Ag5ZnAl6 (Cmmm) was studied in r2SCAN meta-GGA, where its permittivity at 633 nm (ε1) equals -23 and its permittivity at 633 nm (ε2) equals 11.

Within r2SCAN meta-GGA, La2PdAg (Amm2) is found to have a permittivity at 633 nm (ε1) of -2.9 and a permittivity at 633 nm (ε2) of 12.

Within r2SCAN meta-GGA, C15 LuRh2 (Fd-3m) is found to have a permittivity at 633 nm (ε1) of -13 and a permittivity at 633 nm (ε2) of 26.

Within r2SCAN+U, CrNb3O12Sr4 (Im-3m, #229) is found to have a permittivity at 633 nm (ε1) of 2.4 and a permittivity at 633 nm (ε2) of 0.30.

Within r2SCAN meta-GGA, As2Pd7SnTe2 (I4/mmm, #139) is found to have a permittivity at 633 nm (ε1) of -13 and a permittivity at 633 nm (ε2) of 23.

Within r2SCAN+rVV10, La2InTe (Pmmm) is found to have a permittivity at 633 nm (ε1) of 0.79 and a permittivity at 633 nm (ε2) of 9.5.

Within r2SCAN meta-GGA, BeCoPt4 (P4/mmm, #123) is found to have a permittivity at 633 nm (ε1) of -14 and a permittivity at 633 nm (ε2) of 23.

Within r2SCAN meta-GGA, Al2Au6Zr (P-3m1, #164) is found to have a permittivity at 633 nm (ε1) of -3.8 and a permittivity at 633 nm (ε2) of 15.

Within r2SCAN meta-GGA, Ge2InRh5Sc2 (P4/mbm, #127) is found to have a permittivity at 633 nm (ε1) of 3.2 and a permittivity at 633 nm (ε2) of 20.

GaHfTa2 (Cmcm, #63) was studied in r2SCAN meta-GGA, where its permittivity at 633 nm (ε1) equals -4.3 and its permittivity at 633 nm (ε2) equals 19.

Ni4Ti3Zn2 (P-3m1, #164) was studied in r2SCAN meta-GGA, where its permittivity at 633 nm (ε1) equals 6.8 and its permittivity at 633 nm (ε2) equals 21.

Within r2SCAN meta-GGA, CuPdRhSn (F-43m, #216) is found to have a permittivity at 633 nm (ε1) of -5.1 and a permittivity at 633 nm (ε2) of 14.

Ca2ScIn3 (Cmmm) was studied in r2SCAN meta-GGA, where its permittivity at 633 nm (ε1) equals -1.7 and its permittivity at 633 nm (ε2) equals 25.

Co4Si6Y (I-42m, #121) was studied in r2SCAN meta-GGA, where its permittivity at 633 nm (ε1) equals 17 and its permittivity at 633 nm (ε2) equals 14.

Au2ScZr (P4/mmm, #123) was studied in r2SCAN meta-GGA, where its permittivity at 633 nm (ε1) equals -4.9 and its permittivity at 633 nm (ε2) equals 9.5.

Cu4Ga3La2Sn (P-4m2, #115) was studied in r2SCAN meta-GGA, where its permittivity at 633 nm (ε1) equals -3.9 and its permittivity at 633 nm (ε2) equals 16.

Within r2SCAN meta-GGA, BaNiRhSn2 (I-4m2, #119) is found to have a permittivity at 633 nm (ε1) of 0.30 and a permittivity at 633 nm (ε2) of 14.

BiGe3Sc8Te4 (R-3m, #166) was studied in r2SCAN meta-GGA, where its permittivity at 633 nm (ε1) equals 4.4 and its permittivity at 633 nm (ε2) equals 15.

TaAlB4 (Immm) was studied in r2SCAN meta-GGA, where its permittivity at 633 nm (ε1) equals 0.29 and its permittivity at 633 nm (ε2) equals 18.

Within r2SCAN+rVV10, Au2BaSb2Sr (P-3m1, #164) is found to have a permittivity at 633 nm (ε1) of 17 and a permittivity at 633 nm (ε2) of 17.

Within r2SCAN meta-GGA, Zr2Ni9Zn (P4/mmm) is found to have a permittivity at 633 nm (ε1) of -5.9 and a permittivity at 633 nm (ε2) of 36.

Within r2SCAN meta-GGA, GaPd12Sb3 (P4/mmm, #123) is found to have a permittivity at 633 nm (ε1) of -4.2 and a permittivity at 633 nm (ε2) of 35.

Within r2SCAN meta-GGA, B3Rh2Sc (Cmcm, #63) is found to have a permittivity at 633 nm (ε1) of 8.1 and a permittivity at 633 nm (ε2) of 22.

CuAu4Zn2Al (R-3m) was studied in r2SCAN meta-GGA, where its permittivity at 633 nm (ε1) equals -12 and its permittivity at 633 nm (ε2) equals 14.